DFT results

HfZr2TiS2O6 (C2) | SevenNet-l3i5 (machine-learned potential) | highest Γ-point phonon frequency of the simulation cell 747.5 cm⁻¹
Sb5Se5S2(100) slab (C2/m, #12), film thickness 13.1 Å | DFT-LDA (remark: doubtful: it includes the strain energy of another functional's geometry) | E_surf 0.44 J/m2
Ca6Mg5Al (C2/m, #12), Zn_Mg (site 1 of 3), 1 out of 10 | DFT (PBEsol) | density of states N(E) averaged over approximately EF ± 0.4 eV 0.742 states/eV per atom
Cd5SSeTe3 (Cm), (010) surface, 8.9 Å film | TM | EA 3.92 eV